First-principles data

compound  symmetry  case  method  result
tetragonal Pt₂CuAl  P4/mmm  Sn-for-Al substitution (Sn_Al), 12.5% Sn-doped  DFT (PBE)  electronic density of states near the Fermi level (within about 0.4 eV) 0.218 states/eV per atom
monoclinic ordered Zr₀.₅Hf₀.₅Si  P2₁/m  -  DFT (LDA)  electronic density of states near the Fermi level (within about 0.4 eV) 0.292 states/eV per atom
rhombohedral TiRu₃O₈  R3̄  -  DFT (PBEsol)  electronic density of states near the Fermi level (within about 0.4 eV) 0.673 states/eV per atom
rhombohedral ordered Zr₀.₄Ti₀.₆N  R3̄m  Bi-for-Zr substitution (Bi_Zr), 1 in every 8 substituted  DFT (r2SCAN)  electronic density of states near the Fermi level (within about 0.4 eV) 0.380 states/eV per atom
ZrV2  I41/amd  Ti substituting for Zr, under -1.2% of biaxial strain in the (001) plane, 1 in 8  DFT (LDA)  electronic density of states near the Fermi level (within about 0.4 eV) 1.722 states/eV per atom
cubic TaV₄Cr  F4̄3m  Mo-for-Ta substitution (Mo_Ta), 1 in every 4 substituted  DFT (LDA)  electronic density of states near the Fermi level (within about 0.4 eV) 0.788 states/eV per atom
Hf4C3N  Pm-3m  -  DFT (PBEsol)  electronic density of states near the Fermi level (within about 0.4 eV) 0.191 states/eV per atom
cubic YScFe₄  F4̄3m  -  DFT (PBEsol)  electronic density of states near the Fermi level (within about 0.4 eV) 0.907 states/eV per atom; spin polarization near EF -7.53 %; maximum local spin moment 1.610 μ_B